Calculated properties

compound & symmetry & theory & result \\
\hline
triclinic C$_{18}$H$_{26}$K$_{2}$N$_{2}$O$_{4}$S$_{4}$ & P-1, No. 2 & r2SCAN+rVV10 & electron effective mass along a direction 8° from [101] 1.9 m_0; electron effective mass along a direction 20° from [1−1−1] 9.3 m_0; electron effective mass along a direction 13° from [110] 19 m_0 \\
triclinic C$_{20}$H$_{14}$F$_{4}$N$_{4}$O$_{2}$ & P-1, No. 2 & r2SCAN+rVV10 & effective electron mass at 8° to the b* axis 3.1 m_0; electron m* at 8° relative to the a axis 6.5 m_0 \\
triclinic SrLa$_{2}$Co$_{3}$O$_{9}$ & P-1, No. 2 & r2SCAN+U & electron effective mass along a direction 3° from [1−10] 0.77 m_0; electron effective mass along a direction 4° from [110] 1.0 m_0; m$_{e}$* (3° from c*) 8.1 m_0 \\
orthorhombic K$_{4}$Au$_{2}$SbAs & Amm2, No. 38 & r2SCAN+rVV10 & conduction-band effective mass along a 0.16 m_0; electron mass parallel to the b-axis 0.67 m_0; electron mass parallel to the c-axis 0.80 m_0 \\
rhombohedral CaMgBiI & R-3m, No. 166 & r2SCAN+rVV10 & effective mass of conduction electrons within the a–b plane 0.27 m_0; electron mass parallel to the c-axis 2.4 m_0 \\
triclinic RbNa$_{2}$AgF$_{8}$ & P-1, No. 2 & r²SCAN & conduction-band effective mass along the [110] axis 3.8 m_0 \\
monoclinic Li$_{6}$Ge$_{2}$O$_{7}$ & P2$_{1}$/c, No. 14 & r²SCAN & electron effective mass along a direction 15° from [10−1] 0.55 m_0; electron mass parallel to the b-axis 0.56 m_0; electron effective mass along a direction 25° from [101] 0.60 m_0 \\
orthorhombic CaZnO$_{2}$ & Pnma, No. 62 & r²SCAN & electron mass parallel to the b-axis 0.34 m_0; conduction-band effective mass along a 0.37 m_0; electron mass parallel to the c-axis 0.43 m_0 \\
MgAu2F12 & C2/c & r²SCAN & m$_{e}$* at 5° from the (100) plane normal 2.9 m_0; m$_{e}$* at 5° from c 6.3 m_0; electron mass parallel to the b-axis 7.0 m_0 \\
monoclinic K$_{2}$U$_{3}$N$_{6}$ & C2/m, No. 12 & r²SCAN & electron m* at 9° relative to the a axis 18 m_0 \\
monoclinic vanadium dioxyfluoride (VO$_{2}$F) & Cc, No. 9 & r²SCAN & conduction-band effective mass along the [101] axis 1.2 m_0; electron mass parallel to the b-axis 5.6 m_0 \\
TlAgScCl6 & C2 & r2SCAN+rVV10 & m$_{e}$* at 8° from the (100) plane normal 5.7 m_0; electron mass parallel to the b-axis 20 m_0; m$_{e}$* at 8° from c 27 m_0 \\
maricite sodium nickel phosphate & - & r2SCAN+U & conduction-band effective mass along a 10 m_0; electron mass parallel to the c-axis 18 m_0 \\
CoSc2SnO6 & R3 & r2SCAN+U & effective mass of conduction electrons within the a–b plane 0.57 m_0; electron mass parallel to the c-axis 0.68 m_0 \\
hexagonal silicon pyrophosphate (SiP$_{2}$O$_{7}$) & P6$_{3}$/m, No. 176 & r²SCAN & effective mass of conduction electrons within the a–b plane 0.58 m_0; electron mass parallel to the c-axis 0.45 m_0 \\
Y2H2IBr3 & P3m1 & r2SCAN+rVV10 & effective mass of conduction electrons within the a–b plane 1.6 m_0; electron mass parallel to the c-axis 0.81 m_0 \\
VP3O9 & P212121 & r2SCAN+U & electron mass parallel to the c-axis 16 m_0; electron mass parallel to the b-axis 22 m_0; conduction-band effective mass along a 48 m_0 \\
MgHgP2O7 & P-1 & r²SCAN & electron effective mass m$_{e}$* (11° off the b-axis) 0.48 m_0; electron effective mass along a direction 13° from [1−11] 0.71 m_0; electron effective mass along a direction 23° from [10−1] 0.79 m_0 \\
hexagonal NaSrAs & P-62m, No. 189 & r2SCAN+rVV10 & effective mass of conduction electrons within the a–b plane 0.20 m_0; electron mass parallel to the c-axis 0.15 m_0 \\
BaSrYBiO6 & P222 & r²SCAN & electron mass parallel to the c-axis 0.57 m_0; electron mass parallel to the b-axis 0.59 m_0; conduction-band effective mass along a 0.60 m_0 \\
monoclinic BaSr$_{2}$CaTe$_{4}$ & P2/m, No. 10 & r2SCAN+rVV10 & electron effective mass along a direction 3° from [101] 0.36 m_0; electron mass parallel to the b-axis 0.37 m_0; electron effective mass along a direction 3° from [10−1] 0.40 m_0 \\
triclinic RbCoCr$_{2}$O$_{8}$ & P-1, No. 2 & r2SCAN+U & electron effective mass along a direction 3° from [1−10] 1.4 m_0; electron effective mass along a direction 3° from [110] 8.5 m_0; m$_{e}$* (4° from c*) 31 m_0 \\
monoclinic FeGaCl$_{6}$ & Cm, No. 8 & r2SCAN+U+rVV10 & electron mass parallel to the b-axis 17 m_0 \\
Na3PrNd2Te6 & C2/m & r2SCAN+rVV10 & electron mass parallel to the b-axis 0.39 m_0; conduction-band effective mass along a 0.39 m_0; conduction-band effective mass normal to the (001) plane 0.55 m_0 \\